DFT results

r²SCAN run on Ba₂MgZn₃Si₄ [P-4m2] finished: formation energy = -0.3 eV atom⁻¹
GGA-PBEsol run on La2MnPt4Si3 [P-4m2] (remark: not the ground state) finished: unit-cell parameter a = 4.258 angstrom, c lattice constant = 9.974 angstrom